DFT results

formula & space group & case & method & remark & result \\
\hline
MnBi2GeS6 & R3 & neutral S vacancy (2-fold site), 30-atom cell, from the pure elements & AM05 & not the ground state; doubtful: it includes the strain energy of another functional's geometry & formation energy E_f 1.7 eV \\
Ru3IrNiAl5 & P4mm & point defect Au(Ni), 1 in 4 & PBEsol & - & unit cell dimension a 2.989 Å; c 14.68 Å; doped-site bond distance d_avg, averaged over the 14 nearest neighbours 2.768 Å; lattice volume change on a per-atom basis 1.383 % \\